Calculated properties

WC gives Zr2IrRu3 (R-3m) (+0.75% biaxial strain in the (0001) plane) (remark: doubtful: the average over energy may be far from the value at the Fermi level itself, and can even change the other way) a density of states within about 0.2 eV of the Fermi level of 1.162 states/eV per atom. LDA predicts that TiCo2As2 (#164) (+1.5% uniaxial strain along [1-100]) has a density of states within about 0.2 eV of the Fermi level of 0.849 states/eV per atom. GGA-PBEsol gives ScZr2Au3Al3 (#38) (+2% biaxial strain in the (001) plane) a density of states within about 0.2 eV of the Fermi level of 0.442 states/eV per atom, an energy relative to the unstrained cell of 9.050 meV/atom and a mean in-plane stress, positive in tension of 3.826 GPa. GGA-PBEsol gives Ti2Ta2Nb2C3 (#12) (+0.75% uniaxial strain along [100]) a density of states within about 0.2 eV of the Fermi level of 0.516 states/eV per atom, an energy relative to the unstrained cell of 0.331 meV/atom and a uniaxial stress, positive in tension of 0.986 GPa.